* ferroelectric orthorhombic hafnium oxide, La incorporated on the Hf sublattice, charge 0, spin 1/2, about C1 symmetry, nucleus: Hf with 7 O at 2.04 to 2.25 Å, 3.13 Å from the atom with the most spin: r2SCAN on HSE06 geometries (remark: a lower, rearranged state exists; the electron may be partly the host's own) spin-up minus spin-down electron count in the atom's Voronoi cell -0.005 electrons
* alpha-cristobalite SiO2 (101) surface carrying 4.9 × 10¹⁴ single silanols/cm², band of the C-O stretch of O bonded to C and Hf (mixed with the Hf-O stretch of O bonded to C and Hf; one mode per cell) at the reacting site after the step O-HfCl3* + tBuOH → O-HfCl2(OtBu)* + HCl (earlier: HfCl4 binds at O-H and loses Cl as HCl), in-plane cell area of 1.6 nm²: DFT (PBEsol) (remark: not checked against measurements; the product may have lower forms; rough, from few k-points) absolute IR intensity A per cell (E ∥ surface, both directions summed) 350 km/mol